{"formula": "yavapaiite-type BaTiP2O8", "measured": "BaTiP2O8 (phase not stated): band gap = 3.8 eV (298 K)", "xc": "DFT-HSE06", "calculated bandgap energy [eV]": 4.45}
{"formula": "Ca7GeRu16O48", "sg": "No. 157", "xc": "DFT-HSE06", "calculated bandgap energy [eV]": 1.48}
{"formula": "Sc7LaAg8Cs16Br48", "sg": "No. 225", "xc": "HSEsol", "calculated bandgap energy [eV]": 3.99}
{"formula": "UTlF6", "sg": "No. 225", "xc": "DFT-HSE06", "calculated bandgap energy [eV]": 4.35}
{"formula": "BiCaS2I", "sg": "No. 12", "xc": "DFT-HSE06", "calculated bandgap energy [eV]": 2.34}
{"formula": "MnFeCoNi", "sg": "F-43m", "xc": "DFT-r2SCAN", "calculated bandgap energy [eV]": 0.00}
{"formula": "Cu4Zr3Ge4", "sg": "No. 71", "xc": "DFT-r2SCAN", "calculated bandgap energy [eV]": 0.00}
{"formula": "HgRb4Se3", "sg": "No. 9", "xc": "DD-RSH-CAM with spin-orbit coupling", "calculated bandgap energy [eV]": 3.44}